Q: What does DFT (LDA) give for Al2GaP2As (I4mm) (remark: doubtful: it includes the strain energy of another functional's geometry)?
A: The formation energy from the elements is -0.23 eV atom⁻¹.

Task: estimate the DFT-r2SCAN result for Pb5Mg2S5Se2 (Cm).
Answer: formation energy from the elements -0.90 eV atom⁻¹